DFT results

| Formula | Space group | System | Method | Remark | Result |
|---|---|---|---|---|---|
| Ca2PdAu intermetallic | P4/mmm, No. 123 | (110) face | RPBE | relaxed again to a volume 8% larger than its try's | E_ads of OH (RPBE) -1.33 eV; E_ads of H2O (RPBE) -0.53 eV; E_ads(OH) − E_ads(H2O) (RPBE) -0.80 eV |
| Sr3HgSnS4F4 | C2221 | - | r2SCAN meta-GGA | - | mass density 4.61 g/cm^3; energy above the convex hull of competing phases 51 meV atom⁻¹; cohesive energy per atom 4.34 eV per atom |
| Rh2GeAs | Pmn21, No. 31 | (101) face | r2SCAN meta-GGA | - | E_surf 1.33 J/m² |
| MgVO2 | I41/amd | - | HSE06 hybrid DFT | - | net magnetic moment μ 0.00 μ_B/atom |
| CsSc4GeO2Te2 | P4/mmm, No. 123 | - | r2SCAN meta-GGA | - | calculated bandgap energy 0.00 eV |
| Fe10GaAl5 | I422 | - | r2SCAN meta-GGA | - | formation energy -0.09 eV per atom |
| Pr2PdSn6 intermetallic | Cmmm, No. 65 | - | r2SCAN meta-GGA | - | mass density 7.61 g/cm^3; energy above the convex hull of competing phases -4 meV atom⁻¹; electronic DOS g(E_F) 0.36 per eV per atom |
| CoAl3 | Pnma | (100) surface, no spin | r2SCAN meta-GGA | - | E_surf 1.71 J/m² |
| lead titanium oxide PbTi2O6 | P-31m, No. 162 | - | HSEsol | - | net magnetic moment μ 0.00 μ_B/atom |
| Li2CaSiS4 | I-42m, No. 121 | - | r2SCAN+rVV10 | - | shear modulus 26 GPa; Young's modulus of elasticity 67 GPa |
| Cu4Zn intermetallic | I4/mmm, No. 139 | (001) face, sites: 1 | RPA, on RPBE's structures | - | E_ads(H) from the RPA -0.09 eV; E_ads(Cl) from the RPA -1.34 eV; adsorption energy difference (H minus Cl) in the random phase approximation 1.26 eV |
| copper rhenium oxide Cu2ReO5 | P-1, No. 2 | - | r2SCAN meta-GGA | the magnetic order is undecided | maximum local magnetic moment 0.43 μ_B; μ_0M 0.11 T; absolute spin polarisation at the Fermi level 100 %; E(lowest non-FM order) − E(FM) 0.9 meV per magnetic atom |
| FeNi8Ga3 intermetallic | P4/mmm, No. 123 | - | r2SCAN meta-GGA | - | mean atomic volume 11.2 Å3/atom |
| titanium molybdenum boride TiMo2B4 | Immm, No. 71 | (001) face | r2SCAN meta-GGA | - | WF 4.09 eV |
| cesium mercury telluride Cs2HgTe | Fm-3m, No. 225 | - | G0W0@r2SCAN (with r2SCAN's spin-orbit coupling added) | - | calculated minimum direct band gap (G0W0+SOC) 2.94 eV; calculated minimum direct gap minus fundamental gap from G0W0 with spin-orbit coupling 0.17 eV |
| BaZrGe3O9 | P-6c2, No. 188 | - | r2SCAN meta-GGA | - | mean atomic volume 15.7 Å3/atom |